## Li₄NpO₅ (space group I4/m, No. 87)
r2SCAN+U results
⟨q_Bader⟩(Li): 0.90 e
⟨q_Bader⟩(Np): 2.75 e
⟨q_Bader⟩(O): -1.27 e

## H₆O₆Sr₂Zn (space group P2₁/c, No. 14)
r2SCAN results
⟨q_Bader⟩(Sr): 1.66 e
⟨q_Bader⟩(Zn): 1.34 e
⟨q_Bader⟩(O): -1.33 e
⟨q_Bader⟩(H): 0.56 e

## Au₂BiLa₂ (space group P4/mbm, No. 127)
r2SCAN+rVV10 results
⟨q_Bader⟩(La): 1.56 e
⟨q_Bader⟩(Au): -1.22 e
⟨q_Bader⟩(Bi): -0.68 e

## Al₃O₇SrYb (space group Cmm2, No. 35)
r2SCAN results
⟨q_Bader⟩(Sr): 1.65 e
⟨q_Bader⟩(Yb): 2.21 e
⟨q_Bader⟩(Al): 2.55 e
⟨q_Bader⟩(O): -1.65 e

## MoNi9Ge2 (space group P4/mmm)
r2SCAN results
⟨q_Bader⟩(Mo): 0.78 e
⟨q_Bader⟩(Ni): -0.12 e
⟨q_Bader⟩(Ge): 0.16 e

## CaLa₃O₈V (space group Cmcm, No. 63)
r2SCAN results
⟨q_Bader⟩(Ca): 1.60 e
⟨q_Bader⟩(La): 2.13 e
⟨q_Bader⟩(V): 2.23 e
⟨q_Bader⟩(O): -1.28 e

## CuPdZn₆ (space group R-3m, No. 166)
r2SCAN results
⟨q_Bader⟩(Pd): -0.69 e
⟨q_Bader⟩(Cu): -0.24 e
⟨q_Bader⟩(Zn): 0.16 e

## Na2HfWO6 (space group R-3)
r2SCAN results
⟨q_Bader⟩(Na): 0.89 e
⟨q_Bader⟩(Hf): 2.73 e
⟨q_Bader⟩(W): 3.20 e
⟨q_Bader⟩(O): -1.29 e